Computed values

compound  symmetry  case  theory  remark  DOS within ~0.4 eV of EF [states/eV per atom]
Zr3C2Sn  P63/mmc  -  SG4  -  0.273
IrPt7  Fm-3m  neutral H interstitial, 32-atom cell  hybrid DFT (HSE06)  -  1.131
gamma-trititanium pentaoxide  C2/c  Cu_Ti (site 2 of 2), on 1 of 12 sublattice sites  DFT (PBEsol)  -  0.586
IrMg5Pt4  P4/mmm  neutral V_Ir, 40-atom supercell  DFT (PBEsol)  -  0.309
Mo4Co3  Cmmm  neutral C interstitial, 28-atom cell  OFR2  -  0.963
Al2Au4Sr3  C2/m  Cu_Au (3-fold site), on 1 of 12 sublattice sites  r2SCAN+D3(BJ)+SOC  -  0.498
Mg2Sn5  P4/mbm  -  EV93  doubtful  0.468
YRu2Zn2C  P4/mmm  In substituting for Zn, 25% In  BLYP  -  0.415